First-principles data

[r2SCAN+D4] tetragonal SmBi2O4Br in #123: density = 8.38 g/cm³, energy above competing phases = -95 meV/atom
[r2SCAN] orthorhombic TlAgTe in #62: density = 8.55 g/cm³, energy above competing phases = -12 meV/atom, cohesive energy = 2.67 eV/atom
[r2SCAN] orthorhombic SrNb2O6 in #62: density = 5.16 g/cm³, energy above competing phases = -31 meV/atom, cohesive energy = 6.65 eV/atom [experiment: SrNb2O6 (monoclinic, P21/c): density 5.11 g/cm³ (298 K)]
[PBEsol] Cu8Mg4Ge4Te15Cl in Cm: density = 5.34 g/cm³, energy above competing phases = 86 meV/atom, states at Fermi level = 0.29 per eV per atom